| compound | symmetry | system | functional | total magnetic moment per atom [Bohr magnetons per atom] |
|---|---|---|---|---|
| RuFeHfSr3O9 | P3m1 | - | PBEsol+U | 0.33 |
| NpLi2Na2O5 (0 1 0) | Cm | 9.0 Å thick film | PBEsol | 0.10 |
| MnLaSbO6 (11-20) | P312 | 10.2 Å thick film | HSE06 | 0.33 |
| half-Heusler PtErSb | - | - | r²SCAN | 0.98 |
| NiPd2CoFe4 | I4/mmm | - | r²SCAN | 1.84 |
| ScFeAl2 | P4/mmm | (110) surface, 8.3 Å film | r²SCAN | 0.65 |
| CuFeHf2 | P4/mmm | - | HSE12 | 0.14 |
| Ir3CoCr4C2 | Cm | - | PBEsol | 0.03 |